First-principles data

r²SCAN run on As1 Ca2 P1 Zn1 in Cmc2_1 finished: dominant Raman mode frequency = 176 cm-1, percentage of the total Raman spectral area in the strongest line = 19, Raman efficiency (strongest line) = 580 ×10⁻⁹ per cm per sr, Raman efficiency (total) = 3100 ×10⁻⁹ per cm per sr, ⟨ε∞⟩ = 8.79
r²SCAN run on Ga1 O1 Sb1 Sr1 in P6_3mc finished: dominant Raman mode frequency = 196 cm-1, percentage of the total Raman spectral area in the strongest line = 47, Raman efficiency (strongest line) = 1300 ×10⁻⁹ per cm per sr, Raman efficiency (total) = 2700 ×10⁻⁹ per cm per sr, ⟨ε∞⟩ = 8.09
r²SCAN run on magnesium orthovanadate (Mg3V2O8) in Cmce finished: dominant Raman mode frequency = 883 cm-1, percentage of the total Raman spectral area in the strongest line = 45, Raman efficiency (strongest line) = 260 ×10⁻⁹ per cm per sr, Raman efficiency (total) = 560 ×10⁻⁹ per cm per sr, ⟨ε∞⟩ = 3.56
r²SCAN run on Ba3 Ge1 O5 in R3m finished: dominant Raman mode frequency = 747 cm-1, percentage of the total Raman spectral area in the strongest line = 13, Raman efficiency (strongest line) = 34 ×10⁻⁹ per cm per sr, Raman efficiency (total) = 270 ×10⁻⁹ per cm per sr, ⟨ε∞⟩ = 3.40
r²SCAN run on Al1 O6 Sc3 in Cmc2_1 finished: dominant Raman mode frequency = 373 cm-1, percentage of the total Raman spectral area in the strongest line = 10, Raman efficiency (strongest line) = 33 ×10⁻⁹ per cm per sr, Raman efficiency (total) = 330 ×10⁻⁹ per cm per sr, ⟨ε∞⟩ = 4.18
r²SCAN run on 21H-silicon carbide finished: dominant Raman mode frequency = 791 cm-1, percentage of the total Raman spectral area in the strongest line = 31, Raman efficiency (strongest line) = 46 ×10⁻⁹ per cm per sr, Raman efficiency (total) = 150 ×10⁻⁹ per cm per sr, ⟨ε∞⟩ = 6.60 [observed: SiC (phase not stated): electronic permittivity 6.7 (table mostly at 300 K)]
r²SCAN run on F6 Mg1 Sn1 Zn1 in P312 finished: dominant Raman mode frequency = 442 cm-1, percentage of the total Raman spectral area in the strongest line = 66, Raman efficiency (strongest line) = 21 ×10⁻⁹ per cm per sr, Raman efficiency (total) = 33 ×10⁻⁹ per cm per sr, ⟨ε∞⟩ = 2.66
r²SCAN run on perovskite holmium scandate finished: dominant Raman mode frequency = 454 cm-1, percentage of the total Raman spectral area in the strongest line = 16, Raman efficiency (strongest line) = 52 ×10⁻⁹ per cm per sr, Raman efficiency (total) = 320 ×10⁻⁹ per cm per sr, ⟨ε∞⟩ = 4.35
r²SCAN run on barium calcium tungstate (Ba2CaWO6) in I4/m finished: dominant Raman mode frequency = 829 cm-1, percentage of the total Raman spectral area in the strongest line = 28, Raman efficiency (strongest line) = 140 ×10⁻⁹ per cm per sr, Raman efficiency (total) = 510 ×10⁻⁹ per cm per sr, ⟨ε∞⟩ = 4.17
r²SCAN run on Au2 Ga2 S3 Se1 in C2 finished: dominant Raman mode frequency = 212 cm-1, percentage of the total Raman spectral area in the strongest line = 24, Raman efficiency (strongest line) = 2600 ×10⁻⁹ per cm per sr, Raman efficiency (total) = 11000 ×10⁻⁹ per cm per sr, ⟨ε∞⟩ = 7.57
r²SCAN run on CaMg(AsO4)F in C2/c finished: dominant Raman mode frequency = 844 cm-1, percentage of the total Raman spectral area in the strongest line = 40, Raman efficiency (strongest line) = 97 ×10⁻⁹ per cm per sr, Raman efficiency (total) = 240 ×10⁻⁹ per cm per sr, ⟨ε∞⟩ = 2.81
r²SCAN run on K3 Mo2 Na1 O8 in C2/c finished: dominant Raman mode frequency = 917 cm-1, percentage of the total Raman spectral area in the strongest line = 33, Raman efficiency (strongest line) = 120 ×10⁻⁹ per cm per sr, Raman efficiency (total) = 360 ×10⁻⁹ per cm per sr, ⟨ε∞⟩ = 2.66
r²SCAN run on LaRh3B2 in P6/mmm finished: dominant Raman mode frequency = 483 cm-1
r²SCAN run on Ca3 O7 Sn2 in Cmc2_1 finished: dominant Raman mode frequency = 609 cm-1, percentage of the total Raman spectral area in the strongest line = 29, Raman efficiency (strongest line) = 62 ×10⁻⁹ per cm per sr, Raman efficiency (total) = 210 ×10⁻⁹ per cm per sr, ⟨ε∞⟩ = 3.74
r²SCAN run on magnesium gallate (MgGa2O4) in R3m finished: dominant Raman mode frequency = 685 cm-1, percentage of the total Raman spectral area in the strongest line = 29, Raman efficiency (strongest line) = 17 ×10⁻⁹ per cm per sr, Raman efficiency (total) = 59 ×10⁻⁹ per cm per sr, ⟨ε∞⟩ = 3.56
r²SCAN run on B2 Ba1 Hf1 O6 in R-3c finished: dominant Raman mode frequency = 383 cm-1, percentage of the total Raman spectral area in the strongest line = 21, Raman efficiency (strongest line) = 39 ×10⁻⁹ per cm per sr, Raman efficiency (total) = 180 ×10⁻⁹ per cm per sr, ⟨ε∞⟩ = 3.20
r²SCAN run on Hf3 O8 Sn1 in P2 finished: dominant Raman mode frequency = 426 cm-1, percentage of the total Raman spectral area in the strongest line = 12, Raman efficiency (strongest line) = 50 ×10⁻⁹ per cm per sr, Raman efficiency (total) = 420 ×10⁻⁹ per cm per sr, ⟨ε∞⟩ = 4.32
r²SCAN run on Ca2SnGeN4 in Pmn21 finished: dominant Raman mode frequency = 300 cm-1, percentage of the total Raman spectral area in the strongest line = 14, Raman efficiency (strongest line) = 240 ×10⁻⁹ per cm per sr, Raman efficiency (total) = 1700 ×10⁻⁹ per cm per sr, ⟨ε∞⟩ = 5.54
r²SCAN+rVV10 and r²SCAN run on Ag3 S1 Se3 V1 in R3m finished: dominant Raman mode frequency = 239 cm-1, percentage of the total Raman spectral area in the strongest line = 21, Raman efficiency (strongest line) = 1600 ×10⁻⁹ per cm per sr, Raman efficiency (total) = 7500 ×10⁻⁹ per cm per sr, ⟨ε∞⟩ = 6.09
r²SCAN run on lithium closo-decaborate (Li2B10H10) in P6_422 finished: dominant Raman mode frequency = 2605 cm-1, percentage of the total Raman spectral area in the strongest line = 26, Raman efficiency (strongest line) = 230 ×10⁻⁹ per cm per sr, Raman efficiency (total) = 870 ×10⁻⁹ per cm per sr, ⟨ε∞⟩ = 2.81
r²SCAN run on TeSeO4 in Cc finished: dominant Raman mode frequency = 426 cm-1, percentage of the total Raman spectral area in the strongest line = 29, Raman efficiency (strongest line) = 500 ×10⁻⁹ per cm per sr, Raman efficiency (total) = 1700 ×10⁻⁹ per cm per sr, ⟨ε∞⟩ = 4.34
r²SCAN run on C3 In2 N6 in R-3c finished: dominant Raman mode frequency = 178 cm-1, percentage of the total Raman spectral area in the strongest line = 21, Raman efficiency (strongest line) = 120 ×10⁻⁹ per cm per sr, Raman efficiency (total) = 600 ×10⁻⁹ per cm per sr, ⟨ε∞⟩ = 3.82
r²SCAN run on O4 Sn1 Ti1 in I4_1md finished: dominant Raman mode frequency = 589 cm-1, percentage of the total Raman spectral area in the strongest line = 25, Raman efficiency (strongest line) = 310 ×10⁻⁹ per cm per sr, Raman efficiency (total) = 1200 ×10⁻⁹ per cm per sr, ⟨ε∞⟩ = 5.36
r²SCAN run on CaHfN2 in R-3m finished: dominant Raman mode frequency = 633 cm-1, percentage of the total Raman spectral area in the strongest line = 77, Raman efficiency (strongest line) = 570 ×10⁻⁹ per cm per sr, Raman efficiency (total) = 740 ×10⁻⁹ per cm per sr, ⟨ε∞⟩ = 8.10